Computed values

Calculations on W(CH<sub>3</sub>)<sub>3</sub>/W(110) with rev-vdW-DF2 yield a shortest W_ads–W_surf distance of 2.49 Å, a nearest-neighbour C_ads–W_surf distance of 2.37 Å, a nearest-neighbour H_ads–W_surf distance of 2.04 Å, a d<sub>max</sub>(W-C) within the adsorbate of 2.23 Å and a C–H bond length in the adsorbate of 1.16 Å.